Simulation summary

amorphous Al2O3 with 7.2 OH per nm², reaction O-[C3H9Si]* + MoO2Cl2 → O-MoOCl2(O[C3H9Si])* at a full inhibitor layer of (diethylamino)trimethylsilane (bound by SiMe3(NEt2) + H* → SiC3H9* + C4H11N; 2.7 per nm²), 1.11 nm² cell, gas at 10 Pa by transition-state theory on r²SCAN+rVV10 (remark: not checked against measurements; one patch of a glass that a learned potential made; the slab has a lower form; with estimated vibrations) -> log₁₀ of the Arrhenius prefactor for the surface reaction starting from the adsorbed state, in s⁻¹, at 400 °C 13.2, log10(k/s⁻¹) from the adsorbed state at 400 °C 2.2
amorphous SiBCN with 8 at.% H (Si28B24N54C8H10 model), reaction Si-N + HF → Si-F + H-N of one molecule with one Si-N bond, lowest found in a search over such bonds by r²SCAN+rVV10 (remark: this method missed its lab check on reaction energies; the glass is a bond-switching model; this glass's gap and easiest reactions may be those of defects) -> ΔE_rxn (vs. free molecule + empty glass, negative = favourable) -3.05 eV
gas-phase dissociation Re(O)Me⁻ → ReO + CH3⁻ by ωB97M-V//ωB97X-D3(BJ) (remark: not checked against measurements; a ground state's spin is unsure; lacks the spin-orbit correction) -> ΔE_diss(0 K) 4.39 eV
lone V atom on a substrate-free pristine 1H-MoSe2 single layer by r²SCAN+rVV10 (remark: not checked against measurements; the top is a crossing of two electronic states; assumes that the spin changes freely) -> Eb for penetration through the sheet, from the most stable site 1.50 eV
polar orthorhombic (Pca21) HfO2 with Ce on 3.12% of the cation sites, stress-free, one quasi-random Hf31CeO64 cell, uniform polarization reversal with oxygen crossing the cation planes, through Pbcm by PBEsol (remark: not checked against measurements) -> ferroelectric switching barrier 168.7 meV per formula unit, energy of the polarization-reversed state with respect to the starting state, for a fixed dopant arrangement -0.1 meV per formula unit, Ps = ΔP/2 along the c axis 68.4 μC/cm²
Mo(cyclo[C(CHCH3)CHCHCHCH]) adsorbed on Mo(110) by optB88-vdW//rev-vdW-DF2 (remark: the same calculation in rev-vdW-DF2 missed its lab check) -> formation energy with Mo(s), CH4(g) and H2(g) as reference states 5.86 eV
amorphous In-Ga-Zn oxide (In:Ga:Zn = 4:2:3), O atom (of a hydroxyl; neighbours Zn at 2.02 Å (which has 5 O), Zn at 2.03 Å (4 O), In at 2.45 Å (6 O); H at 0.973 Å; 0.97 Å from the defect) at interstitial H (charge +1; as a hydroxyl; nearest metals Zn at 2.4 Å, In at 2.5 Å, Zn at 2.5 Å, In at 2.6 Å and In at 2.6 Å) by LAK with a full core hole on r²SCAN geometries (remark: such values missed their lab check; a learned potential made the glass) -> chemical shift of the O K absorption edge onset vs. the same atom with the defect absent 1.93 eV, O K-edge absorption centroid shift relative to the same atom without the defect 1.15 eV
vacancy-compensated La-doped Hf0.5Zr0.5O2 in the antipolar Pbca structure, 6.25% La on cation sites, 1.56% V_O on O sites, clamped to the polar phase's (111) plane at +2% biaxial strain, in its own lowest orientation, one quasi-random Hf15Zr15La2O63 cell by HSE06 on r²SCAN+rVV10 geometries (remark: not checked against measurements) -> energy difference from the polar Pca2_1 film, E − E_film(Pca2_1) -2.6 meV per formula unit
diamond cubic silicon, interstitial Sc atom (Sc_{i}), net spin 2 μB at charge +1 and 3 μB at charge 0 by HISS (remark: the spin is unsure; such values missed their lab check) -> Franck–Condon energy EFC in final charge state +1, from the ground-state geometry of initial charge state 0 0.06 eV, S (q = +1, from the q = 0 geometry) 2.2, 1D effective phonon energy ħΩ, charge +1, +1/0 CCD 29 meV, Franck–Condon energy EFC in final charge state 0, from the ground-state geometry of initial charge state +1 0.06 eV, S (q = 0, from the q = +1 geometry) 1.9, 1D effective phonon energy ħΩ, charge 0, +1/0 CCD 28 meV
gaseous TeOCl, name: chlorooxotellurium by CCSD(T)//ωB97X-D3(BJ) (remark: a ground state's spin is unsure) -> adiabatic electron affinity 2.25 eV
α-cristobalite SiO2(101) at a surface chlorine coverage of 4.9 nm⁻², surface Cl atom (bonded to O of the adsorbate; 0.3 Å above the adsorbate-free surface's top heavy atom) beside reacted atomic O (turned into ClO (with Cl from the slab, on Si)), coverage 0.61 per nm² by r²SCAN on r²SCAN+rVV10 geometries (remark: other products may be lower) -> Bader charge on Cl in the ground state 0.23 e
O-site vacancy in 1:2 In:Ga amorphous oxide (cation atomic ratio), 180-atom sample no. 8 by HSE06 (remark: a learned potential made the glass; not checked against measurements; corrected for the glass's own relaxation; a lower path may be missing) -> percolation barrier for migration, referenced to the deepest site, charge +2 2.05 eV
hydroxylated (010) β-Ga2O3 (OH coverage: 5.8 nm⁻² terminal, 5.8 nm⁻² bridging), band of the O-H stretch of hydrogen-bonded OH bonded to two Ga (the 4th highest in wavenumber of 4 such; 2 modes per cell), 1.4 nm² cell by PBEsol (remark: such values missed their lab check in r2SCAN+rVV10) -> harmonic vibrational frequency (intensity-weighted average) 2264 1/cm
gas-phase reaction In(NH2)(NMe2)2 → In(NH2)(NMe2) + NMe2 by r²SCAN-D4//PBE0-D3(BJ) (remark: not checked against measurements) -> DH_298 (bond dissociation enthalpy) 191.3 kJ/mol
TiTaN2 (I41/amd), Al migration by the interstitial mechanism, an ordered alloy by r2SCAN -> QTAIM (Bader) net atomic charge of Al at the saddle point 2.39 e, magnetic moment of Al at the transition state 0.0 μ_B, relaxation volume at the saddle point 20.8 Å3, closest Al-N contact in the saddle-point configuration 1.77 Å, closest Al-Ti contact in the saddle-point configuration 2.20 Å
o-Hf0.5Zr0.5O2 (Pca2₁, polar), (001) film at +2% biaxial strain, one quasi-random Hf16Zr16O64 cell, single domain, axis 1 the long one and 3 along the polarization as counted from fluorite by r²SCAN+rVV10 (remark: not checked against measurements) -> elastic tensor component C11 271 GPa, elastic tensor component C22 377 GPa, elastic tensor component C33 357 GPa, elastic tensor component C23 110 GPa, elastic tensor component C13 73 GPa, elastic tensor component C12 83 GPa
Gd-doped polar orthorhombic ZrO2 (Pca2₁) with Gd on 6.25% of cation sites and charge-compensating vacancies on 1.56% of O sites, (001) film at +1% biaxial strain, one quasi-random Zr30Gd2O63 cell, single domain, axis 1 the long one and 3 along the polarization as counted from fluorite by r²SCAN+rVV10 (remark: not checked against measurements) -> piezoelectric constant e33 -1.58 C/m², piezoelectric constant e31 -1.48 C/m², piezoelectric constant e32 -1.71 C/m², piezoelectric constant e15 -0.18 C/m², piezoelectric constant e24 0.76 C/m²
freestanding Hf0.5Zr0.5O2 membrane with (111) faces and 3 cation layers, derived from the polar oIII polymorph (Pca2_1), polar axis c, Hf and Zr in alternate planes, with 1 × (OH⁻ added on the positive face and H⁺ added on the negative face) per 45 Å² cell by one-shot HSE06 on r²SCAN+rVV10 orbitals and geometries (remark: this method missed its lab check; sensitive to the arrangement of H; the k-mesh can miss a band edge) -> ionisation potential from the bulk valence band maximum at the positively polarised face 7.73 eV, ionisation potential from the bulk valence band maximum at the negatively polarised face 7.31 eV
vanadium disilicide (P6222, #180), missing Si atom (Va_{Si}) by r2SCAN (remark: not checked against measurements) -> ΔVm for basal-plane hops 2.1 Å3, ν* (Vineyard), ⊥ c 5.1 THz, magnitude of the imaginary frequency at the saddle point for basal-plane migration 2.9 THz
diamond-cubic Ge (Fd-3m), Cu on Ge's site, in its lowest form at each charge by HSE06 (remark: the spin is unsure) -> (0/-1) charge transition level above the VBM at -1.5% hydrostatic volume change 0.135 eV, (0/-1) charge transition level above the VBM at +1.5% hydrostatic volume change 0.150 eV, ε(0/-1) − E_VBM for the lowest-energy orientation under [110] uniaxial stress at -1% strain 0.013 eV, ε(0/-1) − E_VBM for the lowest-energy orientation under [110] uniaxial stress at +1% strain 0.046 eV
pristine W(110), C atom (bonded to 2 H, C and Ru, and to 2 W of the surface) of intact adsorbed (2,4-dimethylpentadienyl)(ethylcyclopentadienyl)ruthenium, coverage 0.88 per nm² by r²SCAN+rVV10 (remark: partly dissociated, with a bond stretched by over 18%) -> vertical distance above the highest heavy atom of the adsorbate-free surface 2.2 Å
AlI3* + NiCl2* → AlClI3* + NiCl* step on the (110) surface of NiAl with mixed Al/Ni termination by harmonic transition-state theory on RPBE//rev-vdW-DF2 (remark: an adsorbate has partly split; close to its periodic image, so may depend on the cell's size; only an estimate, as no saddle converged; further bonds break past the saddle) -> log10(k_rev/s⁻¹) at 300 °C, per site at unit coverages 4.2
isolated neutral Zn–In atom pair, lowest electronic state found by scalar-relativistic r²SCAN -> energy spacing of the two most stable electronic configurations identified at an interatomic distance of 1.8 Å 0.72 eV, energy spacing of the two most stable electronic configurations identified at an interatomic distance of 2.4 Å 0.79 eV, energy spacing of the two most stable electronic configurations identified at an interatomic distance of 2.6 Å 0.55 eV
gaseous Hf(iPr)(OMe)3, name: isopropyltrimethoxohafnium by ωB97X-D3(BJ) -> r(Hf-C) (center to ligand) 2.232 Å, r(Hf-O) (center to ligand) 1.930 Å, smallest C–Hf–O bond angle 104 deg, θ_max(C–Hf–O) 105 deg, bond angle ∠(O–Hf–O) 114 deg
an isolated pair of neutral Be and Ir atoms, lowest electronic state found, relative to the separate atoms by scalar-relativistic PBE0 (remark: not checked against measurements) -> energy relative to the separated atoms at R = 0.45 Å 670.6 eV, energy relative to the separated atoms at R = 0.5 Å 488.6 eV, energy relative to the separated atoms at R = 0.6 Å 273.5 eV
gas-phase proton-transfer reaction SnCl4 + HI → SnCl3I + HCl by ωB97X-D3(BJ) -> ΔS of reaction at 1 bar and 298 K 8.2 J/(mol K), ΔZPE of reaction 2.0 kJ/mol
Sn at the Cu(111)/TiN(111) coincidence interface with Ti-terminated TiN, one solute atom per 0.66 nm², matched at 4:3 surface cells, rotated by 30°, TiN strained by -2.4% and -2.4% by r2SCAN (remark: not checked against measurements; an idealized interface, with no sites tried inside the TiN) -> E_seg,min (from a bulk Cu substitutional site, negative if bound) -0.36 eV
bare Ru(0001) surface, reaction MoCl5 → MoCl4* + Cl* at a full inhibitor layer of bis(dimethylamino)dimethylsilane (bound by SiMe2(NMe2)2 → SiC6H17N2* + ½ H2; 1.9 per nm²), less one molecule per cell,, 1.57 nm² cell, gas at 10 Pa by transition-state theory on optB88-vdW//r²SCAN+rVV10 (remark: not checked against measurements; with estimated vibrations) -> activation energy of the reaction from the adsorbed state, from the local Arrhenius slope at 400 °C 0.13 eV, log10(k/s⁻¹) from the adsorbed state at 400 °C 12.2, lg(k_rev/s⁻¹), T = 400 °C 10.0, log10 of the forward turnover frequency in s⁻¹ at 400 °C, neglecting the reverse reaction 4.1
gaseous NbI3, name: niobium triiodide by ωB97M-V//ωB97X-D3(BJ) (remark: not checked against measurements; probably a little low, as the bonds to iodine come out too short) -> EA_vert 2.38 eV, vertical detachment energy (VDE) of the anion 2.80 eV
aqueous cleavage of the Si-H bond of SiH(SiH3)2-H (a cluster model of silicon) by HF with H3O⁺, 3 further explicit waters, etchant at 1 mol/L, its parts already together, direct path with no adduct by DLPNO-CCSD(T)/CBS//B3LYP-D4 plus ωB97M-V/SMD solvation (remark: this method missed its lab check) -> ΔGRC relative to isolated reactants (T = 25 °C) 35.1 kJ/mol, G(TS) − ΣG(isolated reactants) at 25 °C for Si–F formation and Si–H scission with transfer of 3 H 112.6 kJ/mol, free energy of the product complex with respect to the isolated reactants at 25 °C -30.6 kJ/mol
a 4-layer stack of MoS2 in AbA BaB AcA CaC stacking, sites lettered from the bottom, anions in capitals by HSE06 on r²SCAN+rVV10 geometries (remark: not checked against measurements) -> avg. ESP at layer 2 atoms minus avg. ESP at layer 1 atoms (bottom-up numbering) 6.8 mV, avg. ESP at layer 3 atoms minus avg. ESP at layer 2 atoms (bottom-up numbering) -51.1 mV, avg. ESP at layer 4 atoms minus avg. ESP at layer 3 atoms (bottom-up numbering) -7.5 mV
gaseous NbF, name: niobium monofluoride by ωB97X-D3(BJ) -> ZPE correction 0.040 eV, ωe 648 1/cm